Calculated properties

tetragonal Ge1 Mn1 Sr1 in P4/nmm, (100) slab, slab thickness = 4.0 Å by HSE12 => calculated VBM–CBM gap 0.00 eV
tetragonal Co1 Sb2 Y1 in P4/nmm by LDA => N(E) within ~0.2 eV of EF 0.629 states/eV per atom, spin polarization near the Fermi level 3.14 %, highest spin moment of any atom 0.779 μ_B
Sr3ZnN in R-3m by r2SCAN+rVV10 => N(E) within ~0.4 eV of EF 0.707 states/eV per atom
orthorhombic In2 Ni1 Sc2 Sn4 in Cmmm, (100) slab, slab thickness = 8.5 Å by r²SCAN => mean nearest-neighbour (NN) spacing 2.781 Å, geometric slab thickness excluding atomic radii 6.645 Å, shortest nearest-neighbor distance 2.596 Å
1T-PtS2 in P-3m1, V substituting for Pt, 25% V by LDA (remark: doubtful: the moment doesn't fit the electron count, so bands are partly filled on this k-mesh) => total spin moment per cell 1.189 μ_B, highest spin moment of any atom 1.195 μ_B
wolframite-type scandium niobate, (010) slab, slab thickness = 5.7 Å by HSE => ionization potential (IP) 8.86 eV
rhombohedral Sb1 Si1 Te3 in R-3, 2D form, 1-layer slab by LDA => electron affinity (EA) 4.21 eV
InGa3Al2N6 in C2, (100) surface, 9.6 Å film by r²SCAN => E_surf 2.14 J m-2
tetragonal S1 Sb4 Sc5 in I4/mmm, (100) slab, slab thickness = 8.1 Å by optB88-vdW => workfunction 4.12 eV
tetragonal In1 Nb2 in I4/mmm, V_{In}×, 27-atom cell, Nb-rich growth conditions by r2SCAN+SOC => ΔEf 3.21 eV
hexagonal Ni3 Ta2 Zn1 in P63/mmc, (10-10) slab, slab thickness = 8.4 Å by HSEsol => N(E) within ~0.2 eV of EF 0.620 states/eV per atom
tetragonal Ag2 Pd9 Pt1 in P4/mmm, Zn_{Ag}, site fraction 1/4 by GGA-PBEsol => energy of substitution -1.29 eV